DFT results

Task: estimate the r2SCAN result for Sr2Al2O5 (Immm).
Answer: E_f -2.95 eV per atom

Q: What does HSE06 give for SrPtSb (P6_3/mmc, hexagonal)?
A: The E_f is -1.07 eV per atom.

Task: estimate the OFR2 result for YRu2Zn3 (P6/mmm, hexagonal) (remark: doubtful: it includes the strain energy of another functional's geometry).
Answer: E_f -0.21 eV per atom

Task: estimate the r2SCAN result for AgAuZnSiS4 (I-4, tetragonal).
Answer: E_f -0.50 eV per atom

Task: estimate the LDA result for ZrIr6Al (P4/mmm, tetragonal) (remark: doubtful: it includes the strain energy of another functional's geometry).
Answer: E_f -0.57 eV per atom

Task: estimate the MACE-MPA-0 (machine-learned potential) result for Cd2MgSe2Te (P3m1, trigonal).
Answer: E_f -0.74 eV per atom

Task: estimate the r2SCAN result for MnFeHfSi2 (I-4m2, tetragonal) (remark: doubtful).
Answer: E_f -0.55 eV per atom

Task: estimate the LDA result for FeGeAl (I4mm, tetragonal).
Answer: E_f -0.28 eV per atom

Q: What does r2SCAN give for LiScTaCoCu2Al3 (Pm, monoclinic)?
A: The E_f is -0.22 eV per atom.

Q: What does r2SCAN-L give for C15H10Se2 (P-1, triclinic) (remark: doubtful: it includes the strain energy of another functional's geometry)?
A: The E_f is 0.01 eV per atom.

Task: estimate the HSE06 result for ZnTi4In5 (P4/mmm, tetragonal).
Answer: E_f -0.13 eV per atom

Q: What does SevenNet-l3i5 (machine-learned potential) give for ZrNbSi (P-62m, hexagonal)?
A: The E_f is -0.71 eV per atom.